Computed values

compound  case  theory  remark  C_Q(¹⁷O) [MHz]  quadrupolar asymmetry
glassy InGaZnO4  O atom (bonded to 3 Ga; 2.57 Å from the defect) at an O vacancy holding two H (charge 0; as two H on metals; the missing O was bonded to 1 In, 1 Ga and 1 Zn; nearest metals Ga at 1.8 Å, Zn at 2.2 Å, In at 2.3 Å, Zn at 2.8 Å and Ga at 3.6 Å)  r2SCAN  such values missed their lab check; a learned potential made the glass; includes a lasting rearrangement of the glass  5.55  0.42